Computed values

zinc-blende ZnS, Zn vacancy (V_Zn), spin magnetic moments of 1 and 0 μB in charge states +1 and 0, respectively by r²SCAN (remark: the spin is unsure; one charge would lose its carrier to a band; such values missed their lab check) -> ħω_eff, charge state q = +1, along the +1/0 configuration coordinate 13 meV, E(q = 0, Req of q = +1) − E(q = 0, Req of q = 0) 0.16 eV, electron–phonon coupling strength (Huang–Rhys factor) in charge state 0, from the geometry of charge state +1 6.5, ħω_eff, charge state q = 0, along the +1/0 configuration coordinate 18 meV, photoluminescence linewidth at 0 K for recombination of a conduction-band electron with the defect in charge state +1 0.17 eV
the gas-phase oxidative addition W(CO)5 + PH3 → WH(PH2)(CO)5 by ωB97X-D3(BJ) (remark: a species has a lower, rearranged form) -> net atomic charge of W in the product from Hirshfeld population analysis 0.04 e
bare (0001)-oriented ruthenium surface, surface Ru atom (bonded to 9 Ru, and to N and Zr of the adsorbate; 0.1 Å above the adsorbate-free surface's top heavy atom) beside intact adsorbed ZrCp(NMe2)3, adsorbed at a surface density of 0.99 × 10¹⁴ per cm² by r²SCAN on r²SCAN+rVV10 geometries (remark: partly dissociated, with a bond stretched by over 18%) -> Ru Bader charge (ground state) -0.01 e, Bader charge on Ru in the core-hole state, including the charge of the hole -0.28 e
4H-SiC (space group P63mc), Cl on C's site next to interstitial C, on the hexagonal site of C, net spin 1 μB at charge 0 and 0 μB at charge -1 by HISS (remark: it has rearranged away from the named sites; such values missed their lab check) -> E(q = 0, Req of q = -1) − E(q = 0, Req of q = 0) 0.54 eV, electron–phonon coupling strength (Huang–Rhys factor) in charge state 0, from the geometry of charge state -1 7.2, ħω_eff, charge state q = 0, along the 0/-1 configuration coordinate 70 meV, E(q = -1, Req of q = 0) − E(q = -1, Req of q = -1) 0.43 eV, electron–phonon coupling strength (Huang–Rhys factor) in charge state -1, from the geometry of charge state 0 5.9, ħω_eff, charge state q = -1, along the 0/-1 configuration coordinate 67 meV